First-principles data

With ωB97X-D3(BJ), we obtain for the reactant complex of the gas-phase oxidative addition MoHCp(CO)2 + Si2H6 → MoH(SiH3)2Cp(CO)2 (singlet) a Si-Si distance (bond that the reaction breaks) of 2.34 Å, a Si-Si Mayer bond order (bond that the reaction breaks) of 0.92, a Mo-Si distance (shorter bond that the reaction forms) of 2.53 Å, a Mo-Si Mayer bond order (shorter bond that the reaction forms) of 0.67, a Mo-Si distance (longer bond that the reaction forms) of 3.99 Å and a Mo-Si Mayer bond order (longer bond that the reaction forms) of 0.03.
With B3LYP-D4/C-PCM, we obtain for the third intermediate in the aqueous cleavage of the Si-Si bond of SiH3-SiH3 (a cluster model of silicon) by F⁻ (2 further explicit waters, etchant at 1 mol/L, associative path; at this point: with the bond broken and a new group on the center) a Si-Si distance (bond to the leaving group) of 4.144 Å.